Simulation summary

1. a free-standing (101) film of 6 cation layers cut from tetragonal (P42/nmc) HfO2, indexed on a 3.6 × 3.6 × 5.2 Å cell, with 2 H2O taken up on each face, doped with 2 Al for Hf and 1 O vacancy per 45 Å² cell, dopants in the middle layers: PBEsol on r2SCAN+rVV10 geometries (remark: not checked against measurements) energy to dissolve Al from α-alumina, with the displaced host cations forming monoclinic HfO<sub>2</sub> 0.557 eV per Al